Simulation summary

Compound & Symmetry & Case & Method & Remark & Result \\
\hline
monoclinic zirconium oxide & P2$_{1}$/c & Se substitutional on O (SeO), charge 0, on the O site with 3 Zr at 2.05 to 2.16 Å & r²SCAN & - & net Bader charge of one zirconium atom located 2.9 Å from the centre of the defect 2.63 e; mean Bader charge on 2 O atoms at 3.0 Å from the defect centre -1.35 e; mean Bader charge on 2 O atoms at 3.2 Å from the defect centre -1.31 e; net Bader charge of one zirconium atom located 3.2 Å from the centre of the defect 2.66 e; net Bader charge of one zirconium atom located 3.4 Å from the centre of the defect 2.66 e; net Bader charge of one oxygen atom located 3.9 Å from the centre of the defect -1.35 e \\
a-Al$_{2}$O$_{3}$ slab with 7.2 surface OH per nm² & - & MoO2Cl2 adsorbed on a full inhibitor layer of pivalic acid (bound by tBuCOOH + OH* → C5H9O2* + H2O; 3.6 per nm²), less one molecule per cell,, 1.11 nm² cell & transition-state theory on rev-vdW-DF2//r²SCAN+rVV10 & not checked against measurements; one patch of a glass that a learned potential made; the slab has a lower form; with estimated vibrations & molecular desorption activation energy from the local Arrhenius slope at 400 °C 0.76 eV; base-10 logarithm of the rate constant for desorption of the intact molecule in s⁻¹ at 250 °C 9.9; base-10 logarithm of the rate constant for desorption of the intact molecule in s⁻¹ at 400 °C 11.6; base-10 logarithm of the rate constant for desorption of the intact molecule in s⁻¹ at 550 °C 12.6 \\
a-In–Ga–Zn–O with cation ratio In:Ga:Zn = 1:3:2 & - & Ga atom (bonded to 4 O; 3.71 Å from the defect) at interstitial H (charge +1; as a hydroxyl; nearest metals Ga at 2.4 Å, Zn at 2.5 Å, Ga at 2.9 Å, In at 3.0 Å and In at 3.0 Å) & r²SCAN & not checked against measurements; a learned potential made the glass; without the cell's charged background, about 0.2 eV higher per unit of positive charge; with the core hole its sign may differ & initial-state gallium 1s core-electron binding energy minus its mean value in the film without defects 0.36 eV; initial-state gallium 1s core-electron binding energy minus that of the same atom without the defect 0.14 eV \\
Be–Ne pair (neutral atoms, isolated) & - & lowest electronic state found, spin-unrestricted & scalar-relativistic CCSD(T) & unlike r2SCAN's & N$_{α}$ − N$_{β}$ at R = 0.2 Å 0.00; N$_{α}$ − N$_{β}$ at R = 0.25 Å 0.00; N$_{α}$ − N$_{β}$ at R = 0.3 Å 0.00; N$_{α}$ − N$_{β}$ at R = 0.35 Å 0.00 \\
TiN(111), with a full layer of O in the places of the next N, after adsorbing 19.4 Cl per nm² & - & reaction HCl(g) → Cl(surface) + 1/2 H2(g), 0.93 nm² cell & RPBE//r²SCAN+rVV10 & not checked against measurements; a rebuilt layer, which a real surface needn't reach & mean energy change of the reaction on going from zero to this coverage 0.02 eV \\
unsupported (-101) nanosheet comprising 10 cationic layers of m-Hf$_{0.5}$Zr$_{0.5}$O$_{2}$ (P21/c) & - & Hf and Zr in alternate planes, bare & LDA on r²SCAN+rVV10 geometries & not checked against measurements & surface formation energy (mean of both faces) 1.6 J/m²; excess energy over the monoclinic bulk crystal (space group P21/c) 356.0 meV per cation; magnitude of the vacuum potential step across the slab 0.00 eV \\
the reaction Al(CH3)Cl2* → AlCl2* + CH3* on Ni(111) & - & - & harmonic transition-state theory on r²SCAN+rVV10//rev-vdW-DF2 & the same calculation in rev-vdW-DF2 missed its lab check on barriers; a bond is so stretched that an adsorbate may be little more than its pieces; no saddle, as the path falls straight to the products & log10(k$_{f}$/s⁻¹) at 200 °C 9.7; log10(k$_{f}$/s⁻¹) at 300 °C 10.1; log10(k$_{f}$/s⁻¹) at 400 °C 10.3 \\
a-SiO$_{2}$ slab with 4.1 surface OH per nm² & - & MoO2Cl2 adsorbed on a full inhibitor layer of hexamethyldisilazane (bound by SiMe3(NHSiMe3) + H* → SiC3H9* + SiC3H11N; 2.8 per nm²), 1.45 nm² cell & r²SCAN+rVV10 & not checked against measurements; one patch of a glass that a learned potential made; the slab has a lower form & molecular adsorption energy, E(surface + molecule) − E(surface) − E(molecule) -0.42 eV \\